DFT results

Compound & Symmetry & System & measured & Method & Remark & Result \\
\hline
monoclinic Al$_6$AsSb$_5$ & Cm & - & - & DFT (r2SCAN) & - & electron effective mass 0.18 m_0 \\
tetragonal Co$_7$O$_9$Sr & P4/mmm & - & - & PBE+U & - & atomic volume 10.6 Å³/atom \\
trigonal AlAs$_3$BGa & P3m1 & - & - & SevenNet-0 (machine-learned potential) & - & arithmetic mean of the Voigt and Reuss shear moduli 32.49 GPa; E$_{Hill}$ 84.71 GPa; c$_{11}$ 108.4 GPa; c$_{12}$ 47.84 GPa; c$_{13}$ 45.69 GPa; c$_{33}$ 159.9 GPa \\
monoclinic NiPdSi$_2$ & P2$_1$ & (100) in-plane biaxial strain of +3% & - & DFT-PBEsol & - & computed band gap 0.00 eV \\
rhombohedral O$_6$PbTi$_2$Zr & R32 & - & - & DFT-PBEsol & - & magnetic moment 0.18 μB/atom \\
monoclinic CoIr$_2$Ni$_5$Si$_8$ & Pm & uniaxial strain ε = +2% along [010] & - & GFN1-xTB (tight binding) & doubtful: it relaxed to a cell whose proportions differ from the given one's by over 8% & strain energy per atom 1.610 meV/atom; uniaxial tensile stress (negative in compression) 1.701 GPa \\
orthorhombic O$_6$Sr$_2$TiZr & Pmm2 & - & - & DFT-PBE & - & atomic volume 13.6 Å³/atom \\
monoclinic LaLuO$_8$Ta$_2$ & P2 & - & - & SevenNet-l3i5 (machine-learned potential) & without LO-TO splitting & highest Γ-point phonon frequency 780 cm-1 \\
CsBrF & I4/mmm & +0.75% biaxial strain in the (001) plane & - & PET-OMAD-S (machine-learned potential) & - & strain energy per atom 0.371 meV/atom; mean in-plane stress (negative in compression) 0.252 GPa \\
monoclinic Se$_4$TaY & C2/c & - & - & SevenNet-l3i5 (machine-learned potential) & - & heat of formation -1.09 eV atom⁻¹ \\
monoclinic Cd$_2$MgSe$_3$ & P2$_1$ & uniaxial strain ε = -0.5% along [010] & - & AM05 & - & computed band gap 1.23 eV \\
TaVC2 & P4/mmm & - & - & DFT-PBEsol & - & crystallographic density D$_x$ 10.60 g cm⁻³; average nearest-neighbour interatomic distance 2.150 Å; lattice parameter a 3.054 Å; lattice parameter c 4.299 Å; mean distance between the vanadium site and the 6 closest atoms 2.156 Å \\
B1 SSr & - & - & band gap = 4.3 eV (face-centred cubic) & PBE0@PBE & - & computed band gap 4.25 eV \\
rhombohedral BiGa & R$\bar{3}$m & - & - & DFT (LDA) & - & atomic volume 24.8 Å³/atom \\
Li2TaNbS6 & R3 & -2% biaxial strain in the (0001) plane & - & DFT-PBE & - & lattice parameter a 6.188 Å; lattice parameter c 17.18 Å; crystallographic density D$_x$ 4.198 g cm⁻³; average nearest-neighbour interatomic distance 2.359 Å; minimum first-shell distance around Ta 2.324 Å; longest Ta–neighbour distance in the first coordination sphere 2.598 Å \\
spinel O$_4$Rh$_2$Zn & - & - & band gap = 2.2 eV (spinel, approximate value) & LAK & - & computed smallest valence-to-conduction band gap at the same k-point 1.598 eV \\